Simulation summary

We ran r2SCAN meta-GGA on CoPd<sub>3</sub> in P6<sub>3</sub>/mmc and found that its mean Bader charge (Co) is 0.58 e and its mean Bader charge (Pd) is -0.19 e. When GeOF2 in C2/m is calculated with r2SCAN+rVV10, the field gradient Vzz (Ge) is -8.86 ×10²¹ V/m², the field gradient's asymmetry (Ge) is 0.05, the quadrupole coupling size (Ge) is 42.0 MHz, the highest NQR line (Ge) is 7.00 MHz, the field gradient Vzz (O) is 13.1 ×10²¹ V/m² and the field gradient's asymmetry (O) is 0.84. We ran r2SCAN meta-GGA on ZrZn<sub>3</sub> in P6<sub>3</sub>/mmc and found that its states at the Fermi level per eV per atom of its element (Zr 4d) is 1.07 and its states at the Fermi level per eV per atom of its element (Zn 3d) is 0.014. We ran r2SCAN+rVV10 on C<sub>18</sub>H<sub>13</sub>N<sub>5</sub> in P-1 and found that its electron mass (at 10° from the normal to the ab plane) is 3.9 m_e, its electron mass (at 2° from [1−10]) is 7.3 m_e and its electron mass (at 11° from [110]) is 28 m_e. When Li<sub>4</sub>Cu<sub>3</sub>MnO<sub>8</sub> in R-3m is calculated with r2SCAN+U, the nearest neighbours (Mn–O) is 1.91 Å, the nearest neighbours (Cu–O) is 1.96 Å and the nearest neighbours (Li–O) is 2.07 Å. When MgPH in C2 is calculated with r2SCAN meta-GGA, the calculated least direct gap is 3.09 eV. When CaAg<sub>3</sub>Al<sub>3</sub> in P2<sub>1</sub>/m is calculated with r2SCAN meta-GGA, the states at the Fermi level per eV per atom of its element (Ca 3d) is 0.37, the states at the Fermi level per eV per atom of its element (Ag 4d) is 0.046 and the states at the Fermi level per eV per atom of its element (Al 3p) is 0.34. We ran r2SCAN meta-GGA on CaCuSi<sub>2</sub> in P2<sub>1</sub>/m and found that its interband ε2 (3 eV) is 17 and its interband ε2 (5 eV) is 8.3.